Calculated properties

| Compound | Case | Functional | Remark | Result |
|---|---|---|---|---|
| bare Ru(0001) | reaction [C8H18O3P]H* + Ru(EtCp)2 → [C8H18O3P]Ru(EtCp)* + EtCpH (Ru(EtCp)2 = bis(ethylcyclopentadienyl)ruthenium) at a full inhibitor layer of octylphosphonic acid (bound by OctPO3H2 → PC8H18O3* + ½ H2; 5.7 per nm²), less one molecule per cell,, 1.57 nm² cell, gas at 10 Pa | transition-state theory on optB88-vdW//r2SCAN+rVV10 | not checked against measurements; a higher saddle may lie on the way; an inhibitor lifts off the surface, over an unknown barrier; an unconfirmed saddle; the reference layer relaxed to a lower form; with estimated vibrations | log10 of the rate constant of the reaction from the adsorbed state in s⁻¹ (250 °C) -17.5 |
| amorphous HfO2 with 6.7 OH per nm², carrying the product of O-H* + Ru(PhEt)(Et-chd) → O-Ru(PhEt)(Et-chd·H)* | reaction Ru(PhEt)(Et-chd·H)* + H2 → RuH(PhEt)(Et-chd·H)* + H* (with that H on an atom that held the fragment), 1.19 nm² cell, gas at 10 Pa | transition-state theory on r2SCAN+rVV10 | not checked against measurements; a lower path may exist; one patch of a glass that a learned potential made; the precursor's own reaction is doubtful; with estimated vibrations | log10 of the prefactor of the reaction from the adsorbed state in s⁻¹ (250 °C) 11.9; log10 of the rate constant of the reaction from the adsorbed state in s⁻¹ (250 °C) 0.6 |